zirconium(III) nitride (ZrN) (Fm-3m), uniaxial tension along [100] superimposed on a constant hydrostatic tensile stress of 2 GPa, other stress components relaxed, stress and strain relative to the hydrostatic state / DFT-r2SCAN (remark: past the first instability in r2SCAN) / d(Zr–N) of the most stretched bond at tensile strain ε = 10%: 2.529 Å / d(Zr–N) of the most stretched bond at tensile strain ε = 12.5%: 2.586 Å / d(Zr–N) of the most stretched bond at tensile strain ε = 15%: 2.644 Å